Q: What does r²SCAN with HSE06 band edges give for substitutional Cl on the O site in pseudowollastonite (CaSiO₃) (space group C2/c) (site 8f at 0.15 0.15 0.19, in the growth that favours it most)?
A: The formation energy with Fermi level at valence band top (charge +1) is -1.78 eV, the formation energy with Fermi level at valence band top (charge 0) is 3.43 eV and the formation energy with Fermi level at valence band top (charge -1) is 7.67 eV.

Task: estimate the r²SCAN result for the (001) surface plane of Zr₂₃S₃₂ (space group P1) (terminated by Zr₃S₄ over 3 Zr and, on the other side, terminated by Zr₃S₄ over Zr₂S₄).
Answer: mean surface energy 0.53 J/m² and mean tensile surface stress averaged over directions 2.3 N/m